Computed values

A neutral vacancy on the yttrium sublattice (VY) in In1 Y2 Zn1 (Fm-3m) (supercell size: 32 atoms) was studied in HSE12s, where its density of states within about 0.4 eV of the Fermi level equals 0.567 states/eV per atom.
A neutral cobalt-on-hafnium antisite defect (CoHf) (next to 12 Co, 3 Cu and 1 Hf) in Co8 Cu1 Hf3 (R3m) (36-atom host supercell, chemical potentials taken from the elemental phases) was studied in DFT-PBEsol, where its defect formation energy equals 2.88 eV.
Within DFT (r2SCAN), Fe3 Ni1 Pd4 (C2/m) is found to have a density of states within about 0.4 eV of the Fermi level of 0.647 states/eV per atom, a spin polarisation near the Fermi level of -61.42 % and a largest spin moment on one atom of 3.478 μB.
The (111) facet of manganese (Mn) (Pm-3n) (4.1 Å thick layer) was studied in DFT-PBEsol (remark: doubtful), where its mean distance to the nearest neighbour equals 2.318 Å, its distance between the film's outermost nuclei equals 3.789 Å and its shortest distance between two atoms equals 2.283 Å.